Calculated properties

With r2SCAN+rVV10, we obtain for a shorted capacitor of polar (Pca21) Hf0.5Zr0.5O2 (111) between Pt(111) electrodes (6 cation planes thick, ordered alloy, fcc Pt strained to fit the film, abrupt single-domain model, polarization counted from cubic fluorite, with 1 O added for each outermost cation at its top interface, polarized toward the top interface, at the interface that the polarization points toward) (remark: not checked against measurements; an electrode reconstructed) a surface density of contacts between the film's O and the electrode's Pt of 24.3 per nm², a shortest distance from a film oxygen atom to an electrode platinum atom of 2.02 angstrom, a ⟨d⟩ of O(film)–Pt(electrode) contacts of 2.08 angstrom, a surface density of contacts between the film's Hf and the electrode's Pt of 4.4 per nm², a shortest distance from a film hafnium atom to an electrode platinum atom of 3.31 angstrom and a ⟨d⟩ of Hf(film)–Pt(electrode) contacts of 3.39 angstrom. Calculations on the etch step *Zn + *SH + HF(g) + HF(g) → *Zn-F + HF(g) + H2S(g) (HF turning SH into H2S, with a second HF as the proton's relay) on ZB ZnS(110) with H2S at one per top Zn site, one in three dissociated to SH and H (1.22 nm² cell) with r2SCAN+rVV10 (remark: not checked against measurements; a better way to the gas may need less; a lower path may exist; other bonds change too; the products lie above the transition state; the reference surface relaxed to a lower form; the saddle covers only part of the step) yield an overall activation energy with desorption included, taken as the largest climb from any state to a later one of 1.93 eV. Calculations on the dissociation of adsorbed SiClF3 into adsorbed SiF3 and Cl on Ni/Si-terminated NiSi(010) (b < a < c setting) with harmonic transition-state theory on optB88-vdW//rev-vdW-DF2 (remark: the same calculation in rev-vdW-DF2 missed its lab check on barriers) yield a log10(k_1/s⁻¹), forward step, T = 200 °C of 7.3, a log10(k_1/s⁻¹), forward step, T = 300 °C of 8.1, a log10(k_1/s⁻¹), forward step, T = 400 °C of 8.7, a log10 of the backward rate constant in site⁻¹ s⁻¹ at 300 °C and unit coverages of 0.0 and a log10 of the probability of reaction per surface impingement from the gas at 300 °C of -4.9. With r2SCAN on HSE06 geometries, we obtain for C on Al's site next to Ga on Al's site in α-Al2O3 (space group R-3c) (charge +3, spin 1, about C1 symmetry, nucleus: C with 3 O at 1.29 to 1.30 Å, part of the defect, 2.85 Å from the atom with the most spin) (remark: in a test radical the isotropic part was over 25% off the all-electron value) an A_iso(¹³C) of 0.03 MHz and a dipolar part of the ¹³C hyperfine interaction, (A∥ − A_iso)/2 of 0.51 MHz. Calculations on a Zn atom (bonded to 2 C) of intact adsorbed ZnEt2 on fluorinated m-HfO2(-111) slab with 18.3 F atoms per nm² of surface (coverage 0.76 per nm²) with r2SCAN+rVV10 (remark: the surface is metastable, as it has a lower form; a bond of the surface opens) yield a shortest Zn-C bond distance of 1.92 angstrom, a largest bonded Zn–C distance of 1.96 angstrom and a vertical offset Δz from the highest non-H atom of the pre-adsorption surface of 1.6 angstrom. With RPBE, we obtain for Al/Cu(111) (single adatom, 3% biaxial tensile strain) (remark: not checked against measurements) an adatom migration barrier for hopping in the most favourable direction of 0.036 eV. With RPBE, we obtain for bcc Mo Σ3 (112)[1-10] symmetric tilt grain boundary containing Rh solute (one solute atom per 0.73 nm²) (remark: only its sign in r2SCAN was checked against measurements) a Rice-Wang change in work of separation per solute atom, solute at its most stable site on either fracture surface (negative if embrittling) of -0.55 eV. With HSE06 on r2SCAN geometries, we obtain for a Ga atom (bonded to 4 O; 3.44 Å from the defect) at interstitial H (charge -1; as H on metal; nearest metals Ga at 1.6 Å, Ga at 2.4 Å, Zn at 3.0 Å, Zn at 3.2 Å and Zn at 3.3 Å) in a-GaZnO (Ga:Zn = 1:2) (remark: such values missed their lab check; a learned potential made the glass; usually not the lowest form at this charge; includes a lasting rearrangement of the glass) a C_Q (e²qQ/h) of ⁷¹Ga of 28.8 MHz. Calculations on the saddle point for the gas-phase RuHF4 + AlH3 → RuH2F3 + AlH2F ligand-exchange reaction (quartet path) with ωB97X-V yield a r(Al–F) for the bond being formed of 1.73 angstrom and a Mayer bond order (MBO) of the Al–F bond being formed of 0.73. Calculations on the third transition state in the aqueous cleavage of the Si-O bond of Si(OH)2F-OH by HF with H3PO4 (3 further explicit waters, etchant at 1 mol/L, its parts already together, associative path; at this point: Si-O breaks) with B3LYP-D4/C-PCM yield a d(Si–O) for the bond to the leaving group of 2.156 angstrom and a magnitude of the imaginary wavenumber of 125 cm^-1. With TASK, we obtain for the O interstitial at SiO2/4H-SiC interfaces on the two polar faces (3.1 Å into the amorphous SiO2 from interface 1, the Si face, (0001), of 4H-SiC against SiO2, bonded to 1 O + 1 Si at charge 0, bonded to 2 Si at charge -2) (remark: one site in one model; the same calculation in HSE06 missed its lab check) a 0/-2 trap level above the valence band edge of 4H-SiC of 0.68 eV. Calculations on the product complex of the gas-phase protolysis Sc(Me-amd)Cp2 + HI → Sc(Me-amd)CpI + CpH (singlet; Me-amd: N,N'-dimethylacetamidinate) with ωB97X-D3(BJ) yield a r(H–C) for the bond made in the reaction of 1.11 angstrom and a H-C Mayer bond order (bond formed by the reaction) of 0.90.